Computed values

Within G0W0@ωB97X-D3(BJ)//ωB97X-D3(BJ), gaseous ZnMe(OCH2CF3) (name: methyl(2,2,2-trifluoroethoxo)zinc) (remark: not checked against measurements) is found to have a binding energy of occupied level 20, counted from the highest, with levels of like energy grouped of 30.6 eV, a binding energy of occupied level 21, counted from the highest, with levels of like energy grouped of 38.3 eV and a binding energy of occupied level 22, counted from the highest, with levels of like energy grouped of 40.9 eV.